Computed values

| Crystal | Symmetry | Functional | Remark | Energy relative to the Pmma phase [meV/atom] |
|---|---|---|---|---|
| ordered Si0.5Sn0.5 | Pm-3m | rSCAN | doubtful: it includes the strain energy of another functional's geometry | 515.6 |
| SrCa | R-3m | DFT-LDA | doubtful: it includes the strain energy of another functional's geometry | 5.80 |